Task: estimate the PBE+D3(BJ) result for the (10-10) surface of wurtzite AlP [P63mc] (13.4 Å film) (remark: doubtful: it includes the strain energy of another functional's geometry).
Answer: γ_surf 1.08 J/m^2